crystal	case	functional	remark	total net spin on carbon atoms [electrons]	total net spin on chlorine atoms [electrons]	total net spin on phosphorus atoms [electrons]	total net spin on silicon atoms [electrons]
4H-SiC	Cl on the C site neighboring P on the C site, 4H polytype, q = -1, S = 1/2, C(h)–C(k) pair, ≈C1 point group	HSE06	probably depends on the cell's size	0.28	0.02	0.00	0.70